With r2SCAN with independent particles and HSE06's gap, at 589 nm, we obtain for Sr2ZnO2Cl2 (I4/mmm) (gap: HSE06, wavelength: 589, thickness: 500) a refractive index at 589 nm (for photon energies below the direct gap) of 1.88 and a birefringence at 589 nm (if below the direct band gap) of 0.015.
Calculations on Ca2(PO4)I (Pbcm) (gap: G0W0, wavelength: 589, thickness: 500) with r2SCAN with independent particles and G0W0's gap, at 589 nm yield a refractive index at 589 nm (for photon energies below the direct gap) of 1.82 and a birefringence at 589 nm (if below the direct band gap) of 0.035.
With r2SCAN+rVV10 with independent particles and HSE06's gap, at 589 nm, we obtain for Cd2(PO4)(OH) (P-1) (gap: HSE06, wavelength: 589, thickness: 500) a refractive index at 589 nm (for photon energies below the direct gap) of 1.72 and a birefringence at 589 nm (if below the direct band gap) of 0.040.